{"compound": "trigonal SrTlO6Cl", "space_group": "#149", "method": "MACE-MPA-0 (machine-learned potential)", "lowest optical-branch frequency at the BZ center (negative for an imaginary mode) [1/cm]": -81.16}
{"compound": "tetragonal Zn2Sn2Se3Te", "space_group": "#99", "method": "GGA-PBEsol", "mean atomic volume [Å^3/atom]": 23.6}
{"compound": "rhombohedral GeSiC3", "space_group": "#160", "method": "rMS-RPBEl", "remark": "doubtful: it includes the strain energy of another functional's geometry", "E_form [eV per atom]": 0.62}
{"compound": "orthorhombic Zr3Se", "space_group": "#63", "system": "uniaxially strained by +4.5% along [010], zero transverse strain", "method": "r²SCAN", "N(E) within ~0.2 eV of EF [states/eV per atom]": 0.713, "E_strained − E_unstrained [meV atom⁻¹]": 24.01, "uniaxial stress (tension positive) [GPa]": 7.552}
{"compound": "trigonal Mo3Se4Te2", "space_group": "#156", "method": "r²SCAN", "computed bandgap energy [eV]": 0.63}
{"compound": "B2Se3", "space_group": "P3121", "method": "LDA", "mean atomic volume [Å^3/atom]": 20.0}
{"compound": "Mn2CoPt2Pd3", "space_group": "Amm2", "system": "at 5 GPa", "method": "r²SCAN", "magnetization M [Bohr magnetons per atom]": 1.41}
{"compound": "orthorhombic AuIn", "space_group": "#62", "system": "[100] axis strained uniaxially by +3.6%", "method": "rMS-RPBEl", "N(E) within ~0.2 eV of EF [states/eV per atom]": 0.310}
{"compound": "K2ScTlCl6", "space_group": "R3", "system": "R3 order with 80% unlike pairs", "method": "HSE", "crystal density [g/cm3]": 2.791, "⟨dNN⟩ [Å]": 2.695, "a [Å]": 7.590, "unit-cell edge length c [Å]": 38.66}
{"compound": "tetragonal SbICl6", "space_group": "#113", "method": "HSE06+D3", "remark": "doubtful", "direction-averaged hole mass mh (harmonic mean) [mₑ]": 5.838}
{"compound": "hexagonal Hf3S", "space_group": "#182", "method": "HISS+SOC", "computed bandgap energy [eV]": 0.00}
{"compound": "rhombohedral PdCu2Sn4", "space_group": "#166", "method": "GGA-PBEsol", "mean atomic volume [Å^3/atom]": 20.1}
{"compound": "monoclinic BaSr2O3", "space_group": "#15", "method": "rigid-ion Morse (force field)", "transverse wave speed cT in a polycrystalline solid [km/s]": 2.576, "Debye temperature from elastic constants [K]": 324.3}
{"compound": "tetragonal In2GaAlAs4", "space_group": "#121", "method": "r²SCAN", "computed bandgap energy [eV]": 0.77}
{"compound": "cubic TiS2", "space_group": "Fd-3m", "system": "-0.8% uniaxial strain along [001]", "method": "GGA-PBEsol", "E_strained − E_unstrained [meV atom⁻¹]": 0.302, "uniaxial stress (tension positive) [GPa]": -0.471}
{"compound": "rhombohedral Rb2KHg3Bi2", "space_group": "#166", "method": "GGA-PBEsol", "computed bandgap energy [eV]": 0.00}